Computed values

Within r2SCAN+rVV10, NaBr·H2O (Pmma, #51) is found to have a convex hull distance ΔE_hull of 6 meV per atom, an E_coh of 3.38 eV per atom and a crystal density of 2.60 g/cm^3.
Within r2SCAN+rVV10, Sr12RhBi6 (R-3, #148) is found to have an average volume per atom of 42.6 Å^3/atom.